formula; symmetry; system; theory; result
gamma-InSe; R3m, No. 160; Co at an interstitial site (Co_i); hybrid DFT (HSE06); "nearest-neighbour Co–Se distance, charge state +2 2.39 Å; nearest-neighbour Co–Se distance, charge state +1 2.60 Å"
MgZn3Se4; P-43m, No. 215; Co at an interstitial site (Co_i), ordered phase of the alloy; DD-RSH-CAM; "nearest-neighbour Co–Se distance, charge state +2 2.49 Å; nearest-neighbour Co–Zn distance, charge state +1 2.63 Å"